According to r²SCAN+rVV10, antipolar orthorhombic (Pbca) Hf0.75Zr0.25O2 with Si on 6.25% of the cation sites (stress-free, one quasi-random Hf23Zr7Si2O64 cell) has an effective coordination number of O of 3.2 and a mean bond length of O of 2.088 Å.
According to PBEsol on HSE06 geometries, the gallium-zinc pair (Ga(Al)–Zn(Al)) in AlN (aluminum nitride) (charge 0, spin 1/2, about Cs symmetry, nucleus: Ga with 4 N at 1.94 to 1.95 Å, part of the defect, 4.9 Å from the atom with the most spin) has a quadrupole coupling eQVzz/h of ⁶⁹Ga of 4.33 MHz and a net spin on the atom (in its Voronoi cell) of 0.005 electrons.